Compound, Space group, System, Theory, Remark, Result
AgSbS, Pnma, -, DFT-HSE06, -, calculated lowest direct bandgap 0.91 eV; ρ 5.28 g/cm3; energy above the convex hull of competing phases 15 meV/atom
NaCo4O8, R-3m, (0001) face, DFT-r2SCAN, may be polar, surface energy per unit area 0.47 J/m²
beta-SrNH, -, -, r²SCAN+rVV10, -, shear modulus G 38 GPa; Young's modulus (Y) 94 GPa
Sc5Se4S, I4/m, -, DFT-r2SCAN, -, shear modulus G 49 GPa; Young's modulus (Y) 123 GPa
Ag4AlF7, C2/m, -, r²SCAN+rVV10, -, formation enthalpy -2.05 eV atom⁻¹
Bi3AlSi6O18, P3, -, r²SCANh, -, total magnetic moment per atom 0.00 μB/atom
ZrMn6AlSn5, P-6m2, -, DFT-r2SCAN, -, compression modulus 72 GPa
Zr4Zn2N, Fd-3m, (100) face, r²SCAN+rVV10, -, surface energy per unit area 2.26 J/m²
Mo8Ga41, R-3, -, DFT-r2SCAN, -, compression modulus 102 GPa
HfTa3C2, P-3m1, -, DFT-r2SCAN, -, shear modulus G 140 GPa; Young's modulus (Y) 349 GPa
ZnBe3Se4, I-42m, -, DFT-r2SCAN, -, compression modulus 76 GPa
NbTe5, Cmcm, -, r²SCAN+D4, -, shear modulus G 9 GPa; Young's modulus (Y) 23 GPa